oxygen vacancy with an added fluorine atom near the interface of orthorhombic HfO$_{2}$(100) deposited on amorphous SiO$_{2}$, in o-HfO$_{2}$, 0.3 Å away from interface 1
functional: HISS
remark: one site in one model; not checked against measurements
binding energy (positive if bound) relative to a free F atom (Fermi level at the VBM of orthorhombic HfO2): 1.86 eV
binding energy (positive if bound) relative to a free F atom (Fermi level at mid-gap of orthorhombic HfO2): 5.31 eV
binding energy (positive if bound) relative to a free F atom (Fermi level at the CBM of orthorhombic HfO2): 1.65 eV

Ga dangling bond (backed by three N) after F addition, near the SiO$_{2}$/GaN(1-100) interface, 0.7 Å from interface 2 on the GaN side
functional: HSE06
remark: one site in one model; the site was built around H, so may be tight; a lower structure may be missing; not checked against measurements
binding energy (positive if bound) relative to a free F atom (charge 0 before and after): 5.12 eV
binding energy (positive if bound) relative to a free F atom (Fermi level at the VBM of GaN): 2.21 eV
binding energy (positive if bound) relative to a free F atom (Fermi level at mid-gap of GaN): 3.82 eV
binding energy (positive if bound) relative to a free F atom (Fermi level at the CBM of GaN): 5.12 eV

O-site C with added F close to the a-SiO$_{2}$/a-InGaZnO$_{4}$ interface, 5.4 Å deep in a-InGaZnO$_{4}$, measured from interface 1
functional: r2SCAN
remark: one site in one model; includes a wider rearrangement of the stack; an unsure charge correction; not checked against measurements
binding energy (positive if bound) relative to a free F atom (charge +3 before and after): 5.87 eV

F-decorated V_N near the interface of h-BN on 1L MoS$_{2}$, 1.8 Å into the h-BN from interface 1
functional: HSE06+D3(BJ)
remark: one site in one model; includes a wider rearrangement of the stack; not checked against measurements
binding energy (positive if bound) relative to a free F atom (charge +1 before and after): 3.88 eV
binding energy (positive if bound) relative to a free F atom (Fermi level at the VBM of monolayer MoS2): 5.63 eV
binding energy (positive if bound) relative to a free F atom (Fermi level at mid-gap of monolayer MoS2): 4.57 eV

V_O + F near the Al$_{2}$O$_{3}$/In$_{0.5}$Ga$_{0.5}$As(110) interface, within the amorphous Al$_{2}$O$_{3}$ network, 0.3 Å beyond interface 1, where the upper (110) surface of In$_{0.5}$Ga$_{0.5}$As joins it
functional: HSE06
remark: one site in one model; includes a wider rearrangement of the stack; not checked against measurements
binding energy (positive if bound) relative to a free F atom (charge 0 before and after): 3.49 eV
binding energy (positive if bound) relative to a free F atom (Fermi level at the VBM of In0.5Ga0.5As): 4.51 eV
binding energy (positive if bound) relative to a free F atom (Fermi level at mid-gap of In0.5Ga0.5As): 4.25 eV
binding energy (positive if bound) relative to a free F atom (Fermi level at the CBM of In0.5Ga0.5As): 3.99 eV

a Si dangling bond (backed by three O) with added F near the interface of nitrided SiO2 on Si0.75Ge0.25(110) strained to Si, 6.1 Å into the amorphous SiO2 from interface 1
functional: HSE06
remark: one site in one model; the site was built around H, so may be tight; a lower structure may be missing; not checked against measurements
binding energy (positive if bound) relative to a free F atom (charge 0 before and after): 6.92 eV
binding energy (positive if bound) relative to a free F atom (Fermi level at the VBM of Si0.75Ge0.25): 6.82 eV
binding energy (positive if bound) relative to a free F atom (Fermi level at mid-gap of Si0.75Ge0.25): 6.92 eV
binding energy (positive if bound) relative to a free F atom (Fermi level at the CBM of Si0.75Ge0.25): 6.92 eV

an O vacancy with added F near the interface of SiO2 on Si(001) (model 3), 5.6 Å into the amorphous SiO2 from interface 1
functional: HISS
remark: one site in one model; includes a wider rearrangement of the stack; not checked against measurements
binding energy (positive if bound) relative to a free F atom (charge +1 before and after): 7.25 eV
binding energy (positive if bound) relative to a free F atom (Fermi level at the VBM of Si): 5.89 eV

an As vacancy with added F near the interface of Al2O3 on Ga-terminated GaAs(001), 1.7 Å into the GaAs from interface 1, the upper cation-terminated (001) face of GaAs against Al2O3
functional: r2SCAN
remark: one site in one model; the defect moves or rebonds away from this site; includes a wider rearrangement of the stack; its depth differs with its charge; not checked against measurements
binding energy (positive if bound) relative to a free F atom (charge 0 before and after): 5.46 eV
binding energy (positive if bound) relative to a free F atom (charge -2 before and after): 5.43 eV
binding energy (positive if bound) relative to a free F atom (Fermi level at the CBM of GaAs): 5.11 eV

an In dangling bond (backed by two P and one O) with added F near the interface of HfO2 on In-terminated InP(001), 1.0 Å into the InP from interface 2, the lower cation-terminated (001) face of InP against HfO2
functional: HSE06
remark: one site in one model; the site was built around H, so may be tight; a lower structure may be missing; the passivant also bonds to other atoms; its depth differs with its charge; not checked against measurements
binding energy (positive if bound) relative to a free F atom (charge +1 before and after): 2.49 eV

an O vacancy with added F near the interface of amorphous HfO2 on amorphous Al2O3, 1.9 Å into the amorphous Al2O3 from interface 1
functional: HISS
remark: one site in one model; a lower structure may be missing; not checked against measurements
binding energy (positive if bound) relative to a free F atom (Fermi level at the VBM of amorphous HfO2): 2.45 eV
binding energy (positive if bound) relative to a free F atom (Fermi level at mid-gap of amorphous HfO2): 5.63 eV

Si dangling bond (backed by three Si) with added F near the interface of HfO2/SiO2 on Si(001) (model 2), at a depth of 0.8 Å in Si, measured from interface 1 between its upper (001) face and SiO$_{2}$
functional: HISS
remark: one site in one model; the site was built around H, so may be tight; a lower structure may be missing; not checked against measurements
binding energy (positive if bound) relative to a free F atom (charge 0 before and after): 5.80 eV
binding energy (positive if bound) relative to a free F atom (Fermi level at the VBM of Si): 5.65 eV
binding energy (positive if bound) relative to a free F atom (Fermi level at mid-gap of Si): 5.80 eV
binding energy (positive if bound) relative to a free F atom (Fermi level at the CBM of Si): 5.55 eV

nitrogen dangling bond with three Ga neighbours plus an added F atom, near the interface of an Al$_{2}$SiO$_{5}$ on GaN(0001) stack, 1.2 Å deep in GaN, interface 2, N-face (000-1) GaN/Al$_{2}$SiO$_{5}$
functional: HISS
remark: one site in one model; the site was built around H, so may be tight; a lower structure may be missing; not checked against measurements
binding energy (positive if bound) relative to a free F atom (charge 0 before and after): 2.45 eV